{"formula": "Os2IrB6", "sg": "#63", "xc": "time-dependent r2SCAN", "TDDFT principal electron energy-loss peak position [eV]": 27.9}
{"formula": "WReB4", "sg": "#25", "xc": "time-dependent r2SCAN", "TDDFT principal electron energy-loss peak position [eV]": 26.7}
{"formula": "zinc-blende BN", "xc": "time-dependent r2SCAN", "TDDFT principal electron energy-loss peak position [eV]": 32.5}
{"formula": "AlBS3", "sg": "#12", "xc": "time-dependent r2SCAN", "TDDFT principal electron energy-loss peak position [eV]": 19.3}
{"formula": "ReOs6Ir", "sg": "#25", "xc": "time-dependent r2SCAN", "TDDFT principal electron energy-loss peak position [eV]": 31.4}
{"formula": "WRuP", "sg": "#62", "xc": "time-dependent r2SCAN", "TDDFT principal electron energy-loss peak position [eV]": 26.0}
{"formula": "WRe2C2", "sg": "P63/mmc", "xc": "time-dependent LDA", "TDDFT principal electron energy-loss peak position [eV]": 29.2}
{"formula": "Li2SiS3", "sg": "#36", "xc": "time-dependent r2SCAN", "TDDFT principal electron energy-loss peak position [eV]": 18.5}
{"formula": "Pt2B", "sg": "#136", "xc": "time-dependent r2SCAN", "TDDFT principal electron energy-loss peak position [eV]": 29.8}
{"formula": "Li2Th2Si3", "sg": "#63", "xc": "time-dependent LDA", "TDDFT principal electron energy-loss peak position [eV]": 15.3}
{"formula": "Ba3Al7Si16", "sg": "#218", "xc": "time-dependent r2SCAN", "TDDFT principal electron energy-loss peak position [eV]": 14.4}
{"formula": "ReRuP", "sg": "#62", "xc": "time-dependent r2SCAN", "TDDFT principal electron energy-loss peak position [eV]": 27.1}
{"formula": "W4IrC3", "sg": "#187", "xc": "time-dependent r2SCAN", "TDDFT principal electron energy-loss peak position [eV]": 28.1}
{"formula": "Si15C12N4", "sg": "#217", "xc": "time-dependent r2SCAN", "TDDFT principal electron energy-loss peak position [eV]": 22.9}
{"formula": "Re9Ir", "sg": "#38", "xc": "time-dependent r2SCAN", "TDDFT principal electron energy-loss peak position [eV]": 28.9}
{"formula": "Gd2Si2O7", "sg": "#14", "xc": "time-dependent r2SCAN", "TDDFT principal electron energy-loss peak position [eV]": 34.6}